orthorhombic Fe2CoPt(001) slab (Cmcm), 6.1 Å film
functional: PBEsol
net magnetization: 2.07 Bohr magnetons per atom

orthorhombic FeB (iron monoboride) (Pnma), (001) slab, 7.9 Å film
functional: PBE
net magnetization: 0.81 Bohr magnetons per atom

rhombohedral TiCrCl6 (R3), freestanding sheet, 2 layers
functional: LDA
net magnetization: 0.50 Bohr magnetons per atom

Cs2CoNiCl6 (P-3m1)
functional: PBE
net magnetization: 0.50 Bohr magnetons per atom

bcc iron(110) slab (Im-3m), 10.0 Å film
functional: PBEsol
net magnetization: 2.40 Bohr magnetons per atom

orthorhombic MnCoPdNi(110) slab (Pmm2), 8.5 Å film
functional: PBE
net magnetization: 1.63 Bohr magnetons per atom

orthorhombic CoPtNi(010) slab (Imm2), 3.6 Å film
functional: PBEsol
net magnetization: 1.06 Bohr magnetons per atom

CaCu5-type lanthanum pentanickel
functional: PBE
net magnetization: 0.25 Bohr magnetons per atom